Simulation summary

SevenNet-l3i5 (machine-learned potential) predicts that a neutral zinc vacancy (site 3 of 3) in Mg<sub>4</sub>Zn<sub>3</sub>O<sub>7</sub> (space group Cm, monoclinic) (vs. pure elements, 28 atoms/cell) has a formation energy of 4.17 eV.

rev-vdW-DF2 predicts that a neutral Ga interstitial in NiGa2S4 (space group C2/m) (28-atom cell, from the pure elements) has a formation energy of 0.59 eV.

DFT (LDA) gives a neutral silicon vacancy (next to 1 Ge and 3 Si) in GeSi<sub>4</sub>C (space group P3m1, trigonal) (vs. pure elements, 24 atoms/cell) (remark: doubtful: it includes the strain energy of another functional's geometry) a formation energy of 2.21 eV.

DFT (PBEsol) gives a neutral Ir vacancy in LiIrGa2 (space group I4/mmm) (under +1.5% of biaxial strain in the (001) plane, 32-atom cell, from the pure elements) a formation energy of 2.04 eV.